Computed values

At the RPBE//rev-vdW-DF2 level, a layer of CH adsorbed on the silicon-terminated (10$\bar{1}$1) face of hexagonal-phase MoSi$_{2}$ (surface cell area 1.07 nm²) (remark: not checked against measurements) shows a mean energy of formation per adsorbate from CH$_{4}$(g) and H$_{2}$(g) at 0.9 per nm² of 1.36 eV, a mean energy of formation per adsorbate from CH$_{4}$(g) and H$_{2}$(g) at 3.7 per nm² of 1.44 eV and a mean energy of formation per adsorbate from CH$_{4}$(g) and H$_{2}$(g) at 5.6 per nm² of 1.52 eV.

At the ωB97M-V/SMD//B3LYP-D4 level, the aqueous cleavage of the Si-C bond of Si(OH)3-C2H5 (a cluster model of a low-k film, as made or after a plasma) by F⁻ (with 3 extra explicit water molecules and 1 M etchant, via an associative route) (remark: this method missed its lab check) shows an electronic energy of the reactant complex relative to the isolated reactants of -60.9 kJ/mol, a ΔE‡_el (separated reactants → TS1, Si-F bond formation) of -15.8 kJ/mol, a ΔE$_{elec}$ of the intermediate (adduct) vs. separated reactants of -30.0 kJ/mol, a relative electronic energy of transition state 2 (Si-C scission and H transfer, separated reactants as zero) of 105.3 kJ/mol and a relative electronic energy of the product complex (separated reactants set to zero) of -131.1 kJ/mol.

At the optB88-vdW//rev-vdW-DF2 level, CO$_{2}$ on F/Ir(111) at an F precoverage of 13.6 atoms/nm² (surface cell area 1.03 nm²) (remark: the same calculation in rev-vdW-DF2 missed its lab check on clean surfaces) shows an adsorption energy E$_{ads}$ (negative = bound) of -0.83 eV.

According to rev-vdW-DF2, one cobalt atom on an unsupported, defect-free monolayer of 1H-TaS$_{2}$ (at the relaxed adatom position) has a Bader charge on the Co atom of 0.15 e, a Co magnetic moment (Hirshfeld) of 0.87 Bohr magnetons, a total magnetization of 2.39 Bohr magnetons, a r$_{min}$(Co–S) of 2.11 Å and a r$_{min}$(Co–Ta) of 2.59 Å.

According to r2SCAN+rVV10, orthorhombic Pca2_1 Hf$_{0.5}$Zr$_{0.5}$O$_{2}$ doped with Si on 6.25% of the cation sites, with uncompensated vacancies on 3.12% of the O sites (cell relaxed to zero stress, single Hf$_{15}$Zr$_{15}$Si$_{2}$O$_{62}$ SQS, all units switched together via the tetragonal structure) (remark: the polar phase is strongly distorted) has a volume per cation at the transition state of 33.45 Å^3 and a calculated band gap E$_{g}$ (at the transition state) of 1.38 eV.

At the DD-PBE0 on HSE06 geometries level, chlorine replacing oxygen complexed with an oxygen monovacancy in monoclinic ZrO$_{2}$ (charge -2, spin 1/2, on the O site with 4 Zr at a mean 2.21 Å and the O site with 3 Zr at a mean 2.09 Å, about C1 symmetry, nucleus: Zr with 6 O at 2.06 to 2.26 Å, 3.47 Å from the atom with the most spin) (remark: not checked against measurements) shows a ⁹¹Zr quadrupole coupling constant C$_{Q}$ of -37.7 MHz.

According to DD-PBE0 on r2SCAN+rVV10 geometries, MgO in the rock-salt structure with Be occupying 2 of the 16 Mg sites in the cell (one quasi-random supercell, (111)-oriented film, -2% epitaxial strain, P1 symmetry) (remark: not checked against measurements) has a calculated band gap E$_{g}$ of 8.17 eV.

According to r2SCAN+rVV10, SiHMe(OEt)2 adsorbed on α-cristobalite SiO2(101) with 4.9 single silanols per nm² (molecular adsorption, coverage 0.61 nm⁻²) has a shortest donor-H-to-acceptor distance in O-H···O hydrogen bonds from the surface of 1.76 Å, a largest change in C-O bond length on adsorption of 0.021 Å, a largest change in Si-C bond length on adsorption of -0.013 Å and a largest change in Si-O bond length on adsorption of 0.012 Å.